Computed values

According to r²SCAN with HSE06 band edges + a polaron self-interaction correction, the point defect F$_{O}$ in rhombohedral LiNbO$_{3}$ in R3c (remark: the host's gap is unsure; this method missed its lab check) has a transition level above valence band (+1/0) of 4.33 eV and a transition level below conduction band (+1/0) of 0.70 eV.